r2SCAN+rVV10 gives SrO-ended tetragonal SrTiO₃(001) after HCl adsorption at 14.9 per nm² on the bare surface (1.21 nm² cell) (remark: a lower structure may exist; a rebuilt layer, which a real surface needn't reach; from a provisional projection) an initial mean ICOHP of the O–Sr back bonds that survive modification, for surface O that ends up lifted and bonded to 2 added H of -0.73 eV and an ICOHP_avg of retained O–Sr back bonds following the modification step (lifted surface O coordinated by 2 introduced H) of -0.80 eV.